Compound; Space group; Case; Functional; Computed min. direct gap [eV]
lithium zirconium tungsten oxide Li2ZrWO6; #146; biaxial ε∥ = -4.5%, (0001) plane; GW (G0W0 from PBEsol); 4.687
SnBe4SSe4; Imm2; -; GGA-PBEsol; 0.920